Simulation summary

1. the gas-phase ion-pair formation e⁻ + TiCl2Br2 → TiClBr2⁺ + Cl⁻ + e⁻: PBE0-D3(BJ)//ωB97X-D3(BJ) (remark: not checked against measurements) thermochemical threshold energy at 0 K 9.05 eV
2. thermal ALD of CoSi2 on Si-terminated CoSi2(111) from Co(Me-amd)2, then SiHCl3, then H2, doses: 10 Pa for 2 s then 100 Pa for 10 s then 100 Pa for 10 s, with 5 s purges, Me-amd: N,N'-dimethylacetamidinate: a mean-field microkinetic model on optB88-vdW//rev-vdW-DF2 (worse than guessing on published processes) (remark: this model missed its lab check; growth from the precursor alone may be false; the precursor already loosens a ligand as it lands; the model has no sink for the precursor's carbon, so any that stays limits growth; saturation is unsure, as dense layers rebuild the surface; unlimited, CVD-like growth from an endless supply of gas, off the film's composition, with solid C favoured) net Co growth per cycle (400 °C) 20 atoms/nm², net Si growth per cycle (400 °C) 3.0 atoms/nm²
3. H-covered In0.5Ga0.5P(001)-2×2, reaction Zn(CH3)2(g) + H* → ZnCH3* + CH4(g) (exchange with a surface group; the molecule's C atom bonds to the surface group's H atom, and the rest of the molecule stays on the surface) at a surface P atom, one H on each dimer, 1.28 nm² cell: transition-state theory on rev-vdW-DF2//r²SCAN+rVV10 (remark: not checked against measurements; one random arrangement of the alloy) log10 of the rate of crossing the barrier in s⁻¹ (from the gas at 1 Torr, per free site, 400 °C) -1.7, log10 of the rate of crossing the barrier in s⁻¹ (from the gas at 1 Torr, per free site, 550 °C) -1.0, log10 of the rate of crossing the barrier in s⁻¹ (from the gas at 1 Torr, per free site, 700 °C) -0.4, log10 of the rate constant of crossing the barrier in s⁻¹ (from the adsorbed state, 400 °C) 6.4, log10 of the rate constant of crossing the barrier in s⁻¹ (from the adsorbed state, 550 °C) 7.6, log10 of the rate constant of crossing the barrier in s⁻¹ (from the adsorbed state, 700 °C) 8.4
4. AlN(0001), with NH2 on three in four of the top Al atoms and NH3 on the rest, carrying the product of N-H* + Mo(NtBu)2(NMe2)2 → N-Mo(NtBu)2(NMe2)* + HNMe2, H2 adsorbed, 1.00 nm² cell: optB88-vdW//r²SCAN+rVV10 (remark: not checked against measurements; the polar slab has an unscreened field; the precursor's own reaction is doubtful) molecular adsorption energy (negative if bound) -0.13 eV
5. AgBiO₃ [R3̄, rhombohedral], r2SCAN structure: r²SCAN + SOC (remark: its Fermi surface is small, so slight doping could change this greatly) ballistic conductance per area (across the (0001) plane) 0.0428 ×10¹⁵ S/m², ballistic conductance per area (across the (10-10) plane) 0.0383 ×10¹⁵ S/m², ballistic conductance per area (across the (11-20) plane) 0.0384 ×10¹⁵ S/m², ballistic conductance per area (across the (10-11) plane) 0.0394 ×10¹⁵ S/m²
6. polar orthorhombic (Pca21) Hf0.5Zr0.5O2 with La on 12.5% of the cation sites and F on 6.25% of the anion sites, stress-free, one quasi-random Hf14Zr14La4O60F4 cell, lowest unconstrained path found for polarization reversal in 32 formula units: DFT (LDA) (remark: not checked against measurements) switching barrier 36.1 meV per formula unit
7. t-ZrO₂, W interstitial defect (Wᵢ): hybrid DFT (HSE06) (remark: a lower state may be missing; spin-orbit coupling matters here, and is left out; less sure for a partly filled d or f shell; the host's gap may be too narrow; this method missed its lab check) transition level above valence band (+4/+2) 3.09 eV, transition level below conduction band (+4/+2) 2.64 eV
8. bare Mo(110), reaction HfCl4 → HfCl3* + Cl* at a full inhibitor layer of acetylacetone (enol) (bound by Hacac → C5H7O2* + ½ H2; 3.3 per nm²), less one molecule per cell,, 1.54 nm² cell: r²SCAN+rVV10 Bader charge of the reacting Mo atom at the transition state 0.14 e, Bader charge of the reacting Hf atom at the transition state 2.28 e, Bader charge of the reacting Cl atom at the transition state -0.65 e
9. amorphous Ta₂O₅ film surface with an areal OH density of 4.7/nm², aniline adsorbed, 1.27 nm² cell, gas at 10 Pa: transition-state theory on HSE06-D3(BJ)//r²SCAN+rVV10 (remark: not checked against measurements; one patch of a glass that a learned potential made; the slab has a lower form) log10 of the equilibrium fractional coverage by the intact molecule, ignoring reactions (250 °C) -0.1
10. a-InGaO (In:Ga = 1:2), O atom (bonded to 1 In and 2 Ga; 3.71 Å from the defect) at an O vacancy (charge 0; the missing O was bonded to 1 In and 2 Ga; nearest metals Ga at 1.4 Å, Ga at 2.0 Å, In at 2.1 Å, Ga at 3.4 Å and Ga at 3.4 Å): LAK on r²SCAN geometries (remark: such values missed their lab check; a learned potential made the glass) quadrupole coupling C_Q of ¹⁷O -4.51 MHz
11. amorphous Si3N4 with 4.3 NH2 and 4.3 NH per nm², carrying the product of Mo(PhEt)2 → Mo(PhEt)* + PhEt, reaction Mo(PhEt)* + H2 → Mo(H2)* + PhEt (with further changes of bonds, with the co-reactant's H-H bond parted), 1.16 nm² cell: r²SCAN+rVV10 (remark: its edge-sharing tetrahedra may be unusually reactive; one patch of a glass that a learned potential made; other bonds change too; the precursor's own reaction is doubtful; the slab has a lower form) length of the new Mo-H bond in the product 1.70 Å
12. Au₂Al [Pnma, orthorhombic], r2SCAN structure, axes b < a < c: r²SCAN + SOC + Boltzmann transport with a constant mean free path (remark: the same calculation in r2SCAN missed its lab check) apparent carrier density from the size of the mean Hall coefficient at 295 K 2.13 ×10²² cm⁻³, Hall mobility at 295 K per nm of mean free path 1.88 cm²/(V s)